Sr6Nb2O11 [P1, No. 1] by HSE06 hybrid DFT => calculated least direct gap 5.19 eV, calculated band gap with spin-orbit coupling 5.12 eV, density 5.05 g/cm³, energy above competing phases 0 meV/atom
perovskite PbRuO3 [Pnma, No. 62], (001) facet by r2SCAN meta-GGA => work function 4.7 eV
silicon monotelluride [Cmc21, No. 36] by r2SCAN+rVV10 => lattice thermal conductivity in its best direction at 300 K by the Boltzmann equation in r2SCAN 13.85 W/(m K)
GdTa3O9 [P21/m, No. 11] by HSE06 hybrid DFT (remark: without scattering by spins) => lattice thermal conductivity along a at 300 K by the Boltzmann equation in HSE06 3.86 W/(m K), lattice thermal conductivity along b at 300 K by the Boltzmann equation in HSE06 6.75 W/(m K), lattice thermal conductivity along c at 300 K by the Boltzmann equation in HSE06 3.38 W/(m K), mean lattice thermal conductivity with one isotope of each element at 300 K by the Boltzmann equation in HSE06 4.67 W/(m K), lattice thermal conductivity in its best direction at 300 K by the Boltzmann equation in HSE06 6.75 W/(m K)
AcIrI [P4/nmm, No. 129] by rev-vdW-DF2 => net moment 0.0 μB/atom
TlY5Te4 [I4/m, No. 87] by r2SCAN meta-GGA => net moment 0.0 μB/atom
calcium magnesium oxide [R-3m, No. 166] by r2SCAN+U => shear modulus 90 GPa, Young's modulus 221 GPa
Ta8Al [R-3] by r2SCAN+D4 => shear modulus 54 GPa, Young's modulus 147 GPa